First-principles data

The C-vacancy pair (C_{Si}–V_{Si}) in zinc-blende SiGe (an ordered alloy, charge -1, spin 1/2, about Cs symmetry, nucleus: C with 4 Ge at 2.07 to 2.09 Å, part of the defect, 4.51 Å from the atom with the most spin) was studied in DFT-HSE06 (remark: the ground state is unsure; may be spin-contaminated; rough, as it's sensitive to the k-mesh), where its ¹³C Fermi contact term a equals -26.1 MHz and its ¹³C anisotropic hyperfine parameter b (A∥ = a + 2b) equals -2.56 MHz.
Within HSE06-D3(BJ)//r2SCAN+rVV10, the reaction O-H* + Hf(MeCp)2Me2 → O-Hf(MeCp)2Me* + CH4 (Hf(MeCp)2Me2 = dimethylbis(methylcyclopentadienyl)hafnium) at a full inhibitor layer of aniline (bound by aniline + OH* → C6H6N* + H2O; 4.2 per nm²), less one molecule per cell, on a-HfO2 slab with 6.7 surface OH per nm² (surface cell area 1.19 nm²) (remark: not checked against measurements; a surface atom is drawn up, over an unknown barrier; one patch of a glass that a learned potential made) is found to have a reaction energy with the products still adsorbed, referenced to the separated reactants of -0.19 eV and an overall energy change of reaction from isolated reactants to isolated products of -0.35 eV.
wurtzite Al0.75Sc0.25N with Be on 4.17% of the cation sites and O on 4.17% of the anion sites (stress-free, one quasi-random Al34Sc12Be2N46O2 cell, single domain) was studied in DFT-r2SCAN (remark: not checked against measurements), where its elastic constant C11 equals 318 GPa, its elastic constant C12 equals 140 GPa, its elastic constant C13 equals 124 GPa, its elastic constant C33 equals 243 GPa and its elastic constant C44 equals 105 GPa.
A surface Ru atom (bonded to 6 Al and 4 Ru, and to C and Si of the adsorbate; 0.2 Å above the adsorbate-free surface's top heavy atom) beside reacted SiHMe3 (split into C2H6Si (on Ru), H (on Ru) and CH3 (on Ru)) on clean RuAl(110) (surface coverage 1.00 nm⁻²) was studied in r2SCAN ΔSCF on r2SCAN+rVV10 geometries (remark: its lab check passed, but had no case like this; its calibration, in a metal, may not carry over; other products may be lower), where its BE(Ru 3d5/2) relative to the Fermi edge with single-line experimental calibration equals 279.09 eV.
Within harmonic transition-state theory on r2SCAN+rVV10//rev-vdW-DF2, the reaction Ru(C2H5)Cp(CO)2* → Ru(cyclo[CCHCHCHCH])(C2H5)(CO)2* + H* on Ru(0001) precovered with 5.0 O per nm² (1.59 nm² cell) (remark: the same calculation in rev-vdW-DF2 missed its lab check on clean surfaces' barriers; may be too fast, as any rise to the separated fragments isn't counted) is found to have a log10(kf/s⁻¹) at 200 °C of 9.4, a log10(kf/s⁻¹) at 300 °C of 9.9, a log10(kf/s⁻¹) at 400 °C of 10.2 and a log10 γ (reaction probability per gas-phase collision with the surface, no blocking by the layer, 300 °C) of 0.0.
Within DFT-PBEsol, the band of the twist of CH2 bonded to C and N (2 modes per cell) at the reacting site after the step O-H* + O-Hf(NEtMe)3* → (O)2Hf(NEtMe)2* + HNEtMe (earlier: Hf(NEtMe)4 binds at O-H and loses NEtMe as HNEtMe) on amorphous SiO2 with 4.1 OH per nm² (1.5 nm² cell) (remark: such values missed their lab check in r2SCAN+rVV10; one small patch, and a learned potential made the glass; the product may have lower forms) is found to have an intensity-weighted centroid of the harmonic frequencies of 1280 cm^-1.
Within DFT-r2SCAN, a Ti vacancy in a stack of monoclinic HfO2(010) between TiN(001) electrodes (electrode side of interface 1, 4.2 Å from the interface, 6 N neighbours, 9.4×10¹³ /cm²) (remark: one site in one model; not checked against measurements) is found to have a formation energy at the electrode's Fermi level (against hcp Ti) of 3.33 eV.
The etch step *ReO2 + *O → ReO3(g) (the Re is an adatom, and takes O from the terrace) on Re(0001) with a terrace O density of 8.6 per nm² (1.05 nm² supercell) was studied in r2SCAN+rVV10, where its zero-point-energy contribution to the activation barrier equals -0.03 eV.
An O atom (bonded to 2 In and 2 Ga; 2.77 Å from the defect) at an O vacancy holding one H (charge -1; as H on metal; the missing O was bonded to 2 Ga and 1 Zn; nearest metals Ga at 2.0 Å, Ga at 2.2 Å, In at 2.6 Å, Zn at 2.6 Å and Ga at 3.3 Å) in low-density amorphous InGaZnO4 (5.24 g/cm³) was studied in HSE06 on r2SCAN geometries (remark: such values missed their lab check; a learned potential made the glass; it may ionize in a larger cell; metals trap two of the electrons, and in HSE06 such forms are almost never as stable as charge +1), where its electric quadrupole coupling constant C_Q of the O-17 nucleus equals 2.43 MHz.
An O atom (bonded to 1 In and 3 Zn; 3.26 Å from the defect) at interstitial H (charge +1; as a hydroxyl; nearest metals Zn at 2.4 Å, Zn at 2.5 Å, Zn at 2.5 Å, Zn at 2.6 Å and Zn at 2.7 Å) in amorphous In-Zn-O with In:Zn = 1:5 was studied in LAK on r2SCAN geometries (remark: such values missed their lab check; a learned potential made the glass; includes a lasting rearrangement of the glass; the sign means little, as η is near 1), where its electric quadrupole coupling constant C_Q of the O-17 nucleus equals 2.33 MHz.
Within DFT-PBEsol, perovskite CaTiO3 with 3 Ca replaced by La and 3 Ti by Al in a supercell of 8 formula units (SG P1, 1 SQS cell, unstressed) (remark: not checked against measurements) is found to have a lowest optical phonon frequency ω(Γ) for the 40-atom cell with no LO-TO correction of 80 cm^-1 and a highest zone-centre optical phonon frequency in the 40-atom cell without LO-TO splitting of 797 cm^-1.
gaseous GaMe2(OEt) (name: ethoxodimethylgallium) was studied in ωB97X-D3(BJ), where its Hirshfeld charge of the gallium atom equals 0.56 e, its stockholder (Hirshfeld) charge on each methyl ligand equals -0.15 e and its Hirshfeld charge on the ethoxy ligand equals -0.27 e.
Within DFT-r2SCAN, an O atom (bonded to 2 In and 1 Ga; 2.82 Å from the defect) at interstitial H (charge +1; as a hydroxyl; nearest metals Ga at 2.5 Å, In at 2.6 Å, In at 2.6 Å, In at 2.9 Å and In at 2.9 Å) in amorphous In-Ga-O with In:Ga = 1:2 (remark: such values missed their lab check; a learned potential made the glass; includes a lasting rearrangement of the glass) is found to have an electric quadrupole coupling constant C_Q of the O-17 nucleus of 4.24 MHz and an EFG asymmetry parameter η of 0.55.
Pca2₁ ZrO2 with 3.12% Sr on cation sites, compensated by vacancies on 1.56% of O sites ((001) film, εxx = εyy = 0%, single SQS cell (Zr31SrO63), lowest unconstrained switching pathway found, 32 f.u. switched) was studied in DFT-PBEsol (remark: not checked against measurements), where its energy barrier for polarization reversal equals 28.6 meV per formula unit.
Intact adsorbed AlMe2Cl on clean Cu(111) (surface coverage 1.14 nm⁻²) was studied in r2SCAN on r2SCAN+rVV10 geometries, where its Φ (with adsorbate) equals 4.83 eV.
Pca2₁ HfO2 with 6.25% Ti on the cation sites ((111) film, +2% biaxial strain, Hf30Ti2O64 SQS cell, homogeneous polarization switching via Pbcm with O crossing the cation planes) was studied in DFT (LDA) (remark: the same calculation in r2SCAN+rVV10 missed its lab check; real films switch at far lower fields), where its forward-switching intrinsic Ec, from the steepest gradient of the energy–polarization path equals 17.5 MV/cm and its backward-switching intrinsic Ec, from the steepest gradient of the energy–polarization path equals 18.9 MV/cm.
Within r2SCAN+rVV10, B1-phase AlN with Er occupying 33.3% of cation sites (fully relaxed, single Al32Er16N48 SQS) is found to have a volume per cation of 21.60 Å^3.
Within B2GP-PLYP-D3(BJ)//ωB97X-D3(BJ), the gas-phase dissociation HfEtCl2 → HfCl2 + C2H5 (remark: not checked against measurements; spin-contaminated) is found to have a bond dissociation energy at 0 K of 2.91 eV.
Within a mean-field microkinetic model on RPBE//rev-vdW-DF2 (worse than guessing on published processes), thermal ALD of RhSi on Si-terminated MnP-type RhSi(011) (axes b < a < c) from [RhCl(PF3)2]2, then SiHCl3, then H2 (doses: 10 Pa for 2 s then 100 Pa for 10 s then 100 Pa for 10 s, with 5 s purges) (remark: this model missed its lab check; growth from the precursor alone may be false; some by-products' volatility is assumed; saturation is unsure, as dense layers rebuild the surface; self-limited growth, off the film's composition) is found to have a net growth per cycle (GPC) of Rh at 300 °C of 1.6 atoms/nm², a net growth per cycle (GPC) of Si at 300 °C of 0.15 atoms/nm², a net growth per cycle (GPC) of Rh at 400 °C of 5.0 atoms/nm² and a net growth per cycle (GPC) of Si at 400 °C of 0.17 atoms/nm².
Within HISS, amorphous gallium zinc oxide (Ga:Zn = 2:1 in atomic ratio) with interstitial fluorine (site of a twofold-coordinated fluoride anion at charge -1, F–Ga distances of 1.93 and 1.99 Å, Fermi energy at the conduction band edge, with respect to ½F2) (remark: a learned potential made the glass; not checked against measurements; one site in one model) is found to have a defect formation energy E^f[X^q] for q = -1 of -4.10 eV.
Mo substituting for one Al atom in the first layer of the Al(111) surface was studied in rev-vdW-DF2, where its vertical position of Mo above the clean surface's outermost atoms equals -0.28 Å, its distance of Mo from the ideal lattice position equals 0.28 Å, its shortest Mo–Al distance equals 2.63 Å, its Mo Bader charge equals -1.52 e and its maximal displacement magnitude among host atoms equals 0.10 Å.
Within optB88-vdW//rev-vdW-DF2, the reaction SiI3N(C(CH3)(NCH(CH3)2))(CH(CH3)2)* → SiI2N(C(CH3)(NCH(CH3)2))(CH(CH3)2)* + I* on Si-terminated CoSi2(111) (remark: not checked against measurements; a lower, chelated state may have been missed) is found to have a reaction energy for separately adsorbed reactants and products of -2.00 eV.
the gas-phase reaction InH2(OEt) → InH + EtOH was studied in CCSD(T)//PBE0-D3(BJ) (remark: not checked against measurements), where its heat of reaction at 298 K (ΔH, negative if exothermic) equals 31.6 kJ mol⁻¹.
Ag in Fm-3m, #225 (tensile loading in the [110] direction, uniaxial stress state) was studied in DFT-r2SCAN, where its initial modulus of elasticity equals 77 GPa.
Within transition-state theory on RPBE with r2SCAN+rVV10's prefactor, a single Mo atom adsorbed on the W(110) surface at a biaxial tensile strain of 1.5% (remark: not checked against measurements) is found to have a single-path hopping rate in the most favorable direction at 25 °C of 0.072 s⁻¹, a single-path hopping rate in the most favorable direction at 100 °C of 36 s⁻¹, a single-path hopping rate in the most favorable direction at 250 °C of 43000 s⁻¹ and a single-path hopping rate in the most favorable direction at 400 °C of 2.2e+06 s⁻¹.
An O atom (bonded to 1 Ga and 2 Zn; 3.66 Å from the defect) at interstitial H (charge -1; as a hydroxyl; nearest metals Zn at 2.3 Å, Zn at 2.4 Å, Ga at 2.6 Å, Ga at 2.6 Å and Ga at 2.9 Å) in amorphous Ga-Zn-O with Ga:Zn = 1:2 was studied in HSE06 on r2SCAN geometries (remark: such values missed their lab check; a learned potential made the glass; metals trap two of the electrons, and in HSE06 such forms are almost never as stable as charge +1), where its electric quadrupole coupling constant C_Q of the O-17 nucleus equals 5.03 MHz.
Within r2SCAN+rVV10, AlN with 18.8% cation-site Zr doping compensated by 6.25% cation-site vacancies in the layered-hexagonal (h-BN-type) phase, layers held planar (fully relaxed, single Al36Zr9N48 SQS) is found to have a volume per cation of 21.31 Å^3 and a c/a lattice parameter ratio of 1.271.
The reaction Ga (adatom) + Ge (top layer) → Ga (top layer) + Ge (adatom) (incorporation of an adatom) on clean Ge-terminated Si(001)-(2×1) (2.36 nm² supercell) was studied in rev-vdW-DF2//r2SCAN+rVV10 (remark: not checked against measurements), where its incorporation energy (negative if favourable) equals 0.15 eV.
Within DFT-PBEsol, Sr2PbGe2 in Cmmm, #65 (structure optimized with r2SCAN, axes chosen so that b > c > a) is found to have a ⟨vF⟩ of 7.42 ×10⁵ m/s.
solid W(C5Me5)(CH2SiMe3)O2 (CH2SiMe3 has SMILES C[Si](C)(C)[CH2-]) (molecular crystal, space group Pnma, 4 formula units per primitive cell) was studied in r2SCAN+rVV10//rev-vdW-DF2 (remark: the same calculation in rev-vdW-DF2 missed its lab check on differences between like compounds), where its energy of sublimation in the static-lattice approximation equals 132.0 kJ mol⁻¹ and its sublimation enthalpy at 298 K, estimated as the static lattice energy magnitude minus 2RT equals 127.0 kJ mol⁻¹.
Ti-site Mn in TiAl3 in I4/mmm, #139 was studied in RPBE on r2SCAN geometries (remark: not checked against measurements), where its Mn impurity formation energy, referenced to bulk Mn and bulk Ti equals 0.98 eV.
A C atom (in C7H9Ru; bonded to 2 H and 2 C) of the adsorbed product of the step N-H* + Ru(EtCp)2 → N-Ru(EtCp)* + EtCpH on β-Si3N4(0001) with 6.0 NH2 and 6.0 NH per nm² (coverage 0.67 per nm²) was studied in r2SCAN+rVV10 (remark: the product may have lower forms), where its C–H bond length equals 1.10 Å, its minimum C–C bond length equals 1.50 Å, its C-C bond length (max) equals 1.52 Å and its height above the topmost non-hydrogen atom of the adsorbate-free surface equals 3.2 Å.